| Crystal | System | Functional | M_tot per cell [μB] | Largest local spin magnetic moment μ_spin [μB] |
|---|---|---|---|---|
| beta-gallium sesquiselenide | point defect Nb_Ga (site 2 of 2), 1 of 12 replaced | DFT (LDA) | 1.993 | 1.083 |